First-principles data

With ωB97M-V/SMD//B3LYP-D4, we obtain for the reaction of aqueous HCl with Ga(OH)₂(H₂O)-OZn(OH)(H₂O)₂ (a model cluster for oxides of In, Ga, Zn or Sn, including IGZO and ITO) that breaks the Ga-O bond (explicit solvation by 3 extra waters, 1 molar etchant in preassociated form, bond from metal to entering group formed first) (remark: this method missed its lab check; the metal has fewer neighbors than in many solids, so may react far more easily than its film; the metal may hold too few waters; ωB97M-V's barriers on metals are below measured ones; forms with a further bridge, which can be much lower, were left out) a continuum solvation component of the Gibbs free energy barrier at 25 °C of -12.6 kJ mol⁻¹, a zero-point correction to the Gibbs free energy barrier at 25 °C of -4.1 kJ mol⁻¹, a thermal contribution to the activation enthalpy (excluding zero-point energy) at 25 °C of -1.4 kJ mol⁻¹ and a −TΔS‡ at 25 °C of 2.0 kJ mol⁻¹.